Q: What does mBEEF give for SrRh6SiAs3 (space group P-6m2)?
A: The DOS within ~0.4 eV of EF is 0.430 states/eV per atom.

Q: What does PBEsol give for a neutral Ru vacancy (next to 6 Hf and 2 Zr) in Hf3ZrRu4 (space group Pmmm) (32-atom cell)?
A: The DOS within ~0.4 eV of EF is 0.326 states/eV per atom.

Task: estimate the LDA result for MnFeAs (space group F-43m) (remark: doubtful).
Answer: DOS within ~0.4 eV of EF 0.772 states/eV per atom, spin polarization P close to the Fermi level 91.94 % and largest on-site spin moment 3.242 Bohr magnetons
As measured, MnFeAs (tetragonal, P4/nmm) has an ordered moment of 3.6 μB (for Mn, 290 K).

Q: What does r²SCAN+D3(BJ)-ATM give for neutral antisite Pt on the Se sublattice (site 1 of 4) in Pt3 Se8 Ta1 (space group P-3m1) (supercell of 36 atoms)?
A: The DOS within ~0.4 eV of EF is 0.208 states/eV per atom.

Task: estimate the HISS result for a neutral In vacancy in NbMn4In (space group F-43m) (24-atom cell).
Answer: DOS within ~0.4 eV of EF 0.246 states/eV per atom, spin polarization P close to the Fermi level 10.00 %, total spin moment ms of the cell 53.07 Bohr magnetons and largest on-site spin moment 4.107 Bohr magnetons

Q: What does HSE12 give for a Mo-on-Bi substitution in Bi2 S6 Ta3 (space group P6_3/mcm) (1 in every 8 substituted)?
A: The DOS within ~0.4 eV of EF is 0.276 states/eV per atom, the spin polarization P close to the Fermi level is 21.68 %, the total spin moment ms of the cell is 1.214 Bohr magnetons and the largest on-site spin moment is 3.056 Bohr magnetons.

Task: estimate the AM05 result for Mn1 Ni2 Zn1 (space group P4/mmm).
Answer: DOS within ~0.4 eV of EF 0.503 states/eV per atom, spin polarization P close to the Fermi level -11.81 % and largest on-site spin moment 3.449 Bohr magnetons

Task: estimate the HSE06 result for In3 Pt2 Sr1 (space group Cmcm).
Answer: DOS within ~0.4 eV of EF 0.294 states/eV per atom

Q: What does vdW-DF2 give for a neutral H interstitial defect in Ga2 Pt9 Y1 (space group P4/mmm) (supercell of 24 atoms)?
A: The DOS within ~0.4 eV of EF is 0.511 states/eV per atom.

Q: What does OFR2 give for V2AlC MAX phase (space group P63/mmc)?
A: The DOS within ~0.4 eV of EF is 0.561 states/eV per atom.

Q: What does r2SCAN give for Au1 Ga2 Sc4 Zn1 (space group R-3m)?
A: The DOS within ~0.4 eV of EF is 0.618 states/eV per atom.

Task: estimate the r²SCAN+D3(BJ) result for an I-on-Se substitution (site 3 of 4) in 6R-tantalum diselenide (1 in every 16 substituted).
Answer: DOS within ~0.4 eV of EF 0.433 states/eV per atom

Task: estimate the BEEF-vdW result for a Te-on-P substitution in In2 Ni8 P1 (space group P4/mmm) (1 in every 4 substituted).
Answer: DOS within ~0.4 eV of EF 0.812 states/eV per atom

Q: What does r2SCAN give for Mo2CSi (space group P-6m2)?
A: The DOS within ~0.4 eV of EF is 0.461 states/eV per atom.

Task: estimate the r2SCAN result for a Cd-on-Al substitution in Al2 Co4 Cr1 Fe1 (space group R-3m) (doped with 25% cadmium).
Answer: DOS within ~0.4 eV of EF 0.753 states/eV per atom, spin polarization P close to the Fermi level 14.90 %, total spin moment ms of the cell 16.55 Bohr magnetons and largest on-site spin moment 2.884 Bohr magnetons

Q: What does HSE06 give for C2 Cu1 Ga3 La2 Os4 (space group I4mm)?
A: The DOS within ~0.4 eV of EF is 0.216 states/eV per atom.

Q: What does r²SCAN+D4 give for a Mg-on-Zn substitution (site 1 of 3) in Ca1 Zn11 (space group I4_1/amd) (1 in every 22 substituted)?
A: The DOS within ~0.4 eV of EF is 0.187 states/eV per atom.

Task: estimate the HSE06 result for Sc4CNO2 (space group I4/mmm).
Answer: DOS within ~0.4 eV of EF 0.166 states/eV per atom

Task: estimate the PBEsol result for a neutral H interstitial defect in C2 Mo2 Nb1 W1 (space group P2_1) (supercell of 24 atoms).
Answer: DOS within ~0.4 eV of EF 0.478 states/eV per atom

Q: What does HSE06 give for Cu2 Sn1 Te3 (space group Cm) (remark: doubtful: the average over energy may be far from the value at the Fermi level itself, and can even change the other way)?
A: The DOS within ~0.4 eV of EF is 0.045 states/eV per atom.

Q: What does HSE06 give for a neutral Cu-site vacancy (next to 7 Al and 3 Cu) in Al7 Cu5 Zr1 (space group C2) (supercell of 26 atoms)?
A: The DOS within ~0.4 eV of EF is 0.212 states/eV per atom.

Task: estimate the r2SCAN result for a Co-on-Fe substitution (next to 8 Fe and 4 Ni) in Fe6 Mn1 Ni1 Pt2 (space group P4mm) (doped with 3.33% cobalt).
Answer: DOS within ~0.4 eV of EF 0.723 states/eV per atom, spin polarization P close to the Fermi level -14.98 %, total spin moment ms of the cell 100.7 Bohr magnetons and largest on-site spin moment 3.194 Bohr magnetons

Q: What does rVV10 give for Hf2 S5 Sn1 Te1 (space group P3m1)?
A: The DOS within ~0.4 eV of EF is 0.156 states/eV per atom.

Task: estimate the SCAN+rVV10 result for Cd4 Fe1 O1 Se4 (space group I-4) (remark: doubtful: the run may have ended in a false, metastable or unconverged electronic or spin state).
Answer: DOS within ~0.4 eV of EF 0.283 states/eV per atom and spin polarization P close to the Fermi level -96.72 %